DFT results

Within rev-vdW-DF2, atomic N on the Co/Si-terminated CoSi(100) surface (the most weakly bound atom of an adsorbed layer of 10.3 N atoms/nm² (8 per cell), with the others left on the surface, most stable site) (remark: metastable, as a structure with another adatom moved lies over 1 eV lower) is found to have a frequency ν of the softest of the three localized N modes with the host held fixed of 364 cm⁻¹, a ν_mid(N) (middle of 3 modes, fixed host) of 434 cm⁻¹ and a ν_max(N) (highest of 3 modes, fixed host) of 795 cm⁻¹.
an extra N atom in amorphous Ta75Si25 (in one cell, at the most stable site, with nearby atoms Ta 2.12, Ta 2.13, Ta 2.16, Ta 2.17, Ta 2.25, Ta 2.38 Å away) was studied in r2SCAN (remark: a most stable site has a host atom moved to another place, and a lower one may have been missed; a learned potential made the glass), where its frequency of the lowest of three localized N vibrations with the host held fixed equals 406 cm⁻¹, its ν2 of N (fixed host, ν1 ≤ ν2 ≤ ν3) equals 546 cm⁻¹ and its nitrogen vibrational wavenumber in the fixed host (highest of three modes) equals 611 cm⁻¹.
Within rev-vdW-DF2, the transition state for diffusion of N into the Si-terminated ZrSi2(021) surface (axes c < a < b, the most weakly bound atom of an adsorbed layer of 9.8 N atoms/nm² (6 per cell), with the others left on the surface, between its most stable site up to 2.58 Å deep and that 2.58 to 5.16 Å deep) (remark: the layer reconstructs the surface, and other reconstructions may be lower) is found to have a smaller of the two nitrogen normal-mode frequencies transverse to the reaction path with the host immobilized of 399 cm⁻¹ and a frozen-host vibration frequency of the nitrogen atom for the harder of its two modes transverse to the path of 674 cm⁻¹.
Within rev-vdW-DF2, the saddle point for N migration into the Ru(10-11) surface (4.5 at./nm² of adsorbed N (3 per simulation cell), path linking the weakest-bound atom's most stable surface and subsurface (to 2.15 Å depth) sites, others as surface spectators) is found to have a smaller of the two nitrogen normal-mode frequencies transverse to the reaction path with the host immobilized of 441 cm⁻¹ and a frozen-host vibration frequency of the nitrogen atom for the harder of its two modes transverse to the path of 766 cm⁻¹.
Within rev-vdW-DF2, the transition state for diffusion of N into the stepped Ir(211) surface (the most weakly bound atom of an adsorbed layer of 9.6 N atoms/nm² (7 per cell), with the others left on the surface, between its most stable site up to 2.15 Å deep and that 2.15 to 4.3 Å deep) is found to have a smaller of the two nitrogen normal-mode frequencies transverse to the reaction path with the host immobilized of 543 cm⁻¹ and a frozen-host vibration frequency of the nitrogen atom for the harder of its two modes transverse to the path of 775 cm⁻¹.